Simulation summary

- Al (Fm3̄m, No. 225), S substituting for Al at the unstable stacking fault for 1/6[112̄] slip on (111): PBEsol on r²SCAN geometries (remark: not checked against measurements; a lower structure may be missing) segregation energy at the site closest to the fault plane (negative = bound) -0.238 eV
- second intermediate in the aqueous cleavage of the Si-O bond of SiF2-O in the ring SiF2O(SiH2O)3 (a cluster model of SiO2) by water (helped by H3PO4), 3 further explicit waters, etchant at 1 mol/L, associative path; at this point: adduct: B3LYP-D4/C-PCM distance between the central Si and the leaving O 1.684 Å
- the gas-phase ion-pair formation e⁻ + TiF3Cl → TiF3⁺ + Cl⁻ + e⁻: ωB97M-V//ωB97X-D3(BJ) (remark: not checked against measurements) thermodynamic energy threshold E_thr at 0 K 9.78 eV
- *H₂O → *OH + *H over W(110): rev-vdW-DF2 transition-state O–H bond length for the bond being broken 1.18 Å, absolute value of the transition-state imaginary frequency, frozen slab 1163 1/cm, Q_ads^TS (Bader, net) -0.34 e, ZPE(TS) − ZPE(reactant state) -0.18 eV
- amorphous Al₂O₃ with 7.2×10¹⁴ OH/cm², reaction Ru(cymene)(chd) → Ru(cymene)* + chd (Ru(cymene)(chd) = (1,3-cyclohexadiene)(p-cymene)ruthenium), lateral cell area: 1.11 nm²: optB88-vdW//r²SCAN+rVV10 (remark: not checked against measurements; one patch of a glass that a learned potential made; the adsorbed product is no minimum; the slab has a lower form) final-state energy with products adsorbed, relative to reactants at infinite separation 1.17 eV
- clean (111) surface of copper, O atom (bonded to C; O-C 1.15 Å) of intact adsorbed tricarbonyl(1,3-cyclohexadiene)ruthenium, coverage = 1.14/nm2: PBEsol ΔSCF on r²SCAN+rVV10 geometries (remark: not checked against measurements; at best metastable, as a reacted form is lower) core-level O 1s binding-energy shift (relative to O bonded to C in gaseous Ru(chd)(CO)3, after adding the adsorbate-free surface's work function) -1.23 eV
- the reaction CO* → C* + O* on Si-terminated CoSi2(111) precovered with 3.6 CO per nm², 1.12 nm² cell: harmonic transition-state theory on rev-vdW-DF2 (remark: this method missed its lab check on clean surfaces' barriers) log₁₀ of the forward rate constant kf (s⁻¹) at 200 °C -10.8, log₁₀ of the forward rate constant kf (s⁻¹) at 300 °C -6.8, log₁₀ of the forward rate constant kf (s⁻¹) at 400 °C -4.0, log10 of the reverse rate constant in s⁻¹ at 300 °C, per site at unit coverages 8.1, base-10 logarithm of the reaction probability per incident gas molecule at 300 °C, if not blocked by the layer -15.3
- OH overlayer on Ni(111), simulation cell of 0.85 nm² in the surface plane: rev-vdW-DF2 (remark: the surface itself rearranges) electron work function at a surface coverage of 11.8 nm⁻² 4.51 eV, layer-averaged Bader charge of the adsorbates at a surface density of 11.8 nm⁻² -0.51 e